CH8BeF4LiNO in P21/c by r2SCAN+rVV10 → stiffness matrix element C44 15.4 GPa, stiffness matrix element C55 9.8 GPa, stiffness matrix element C66 7.4 GPa, stiffness matrix element C15 5.5 GPa, stiffness matrix element C25 1.1 GPa, stiffness matrix element C35 3.4 GPa
tetragonal BaCa₂MgPd in P4/mmm by r²SCAN → colour parameter L* 78, CIELAB red-green coordinate a* -1, CIELAB yellow-blue coordinate b* 9, chroma (C*ab) 9